First-principles data

HSE06 run on CsF3In in Fm-3m, cubic (remark: doubtful: it includes the strain energy of another functional's geometry) finished: heat of formation = -2.58 eV/atom
r2SCAN run on chalcopyrite MgSiP2 in I-42d, +2% uniaxial strain along [110] finished: total energy per atom referenced to zero strain = 2.127 meV/atom, applied uniaxial stress (σ > 0 for tension) = 1.622 GPa
PBEsol run on Al4NiZn in I4_1/amd, tetragonal finished: cell volume per atom = 15.9 A^3/atom
HSE06 run on Ca3Nb2O8 in R-3m (remark: without LO-TO splitting) finished: highest Γ-point phonon frequency = 921 cm-1
PBEsol run on AuBr4InRb2 in P2/m, monoclinic finished: electron effective mass = 1.21 mₑ
LDA run on CGe2Sn in Pmm2, orthorhombic finished: cell volume per atom = 18.2 A^3/atom
HSE06 run on ordered ZnSe0.5Te0.5 in P3m1, trigonal, at 2 gigapascals finished: calculated smallest valence-to-conduction band gap at the same k-point = 1.530 eV [measured: ZnSe0.5Te0.5 (alloy, F-43m) at ambient pressure: band gap 2.3 eV]
HSEsol run on Sn3Si5 in R3m, at 8 GPa finished: cell volume per atom = 22.7 A^3/atom
LDA run on ordered Mg0.25Cd0.5Zn0.25Te in Cm, monoclinic finished: calculated Eg = 1.20 eV
r2SCAN+SOC run on C2N4NbV5 in Amm2, orthorhombic finished: near-Fermi-level density of states (DOS, window half-width ≈ 0.4 eV) = 0.334 states/eV per atom
PBEsol run on Co2Sn3 in P-3m1, trigonal (remark: without LO-TO splitting) finished: highest Γ-point phonon frequency = 226 cm-1
r2SCAN run on In3N6Sc2Y in P-3m1, trigonal finished: electron effective mass = 0.41 mₑ